First-principles data

- BiSbS$_3$ [Pnma], (201) slab: r²SCAN+rVV10 surface energy γ 0.34 J/m2
- AgIn$_5$ [P4/mmm], (103) slab: r2SCAN meta-GGA surface energy γ 0.37 J/m2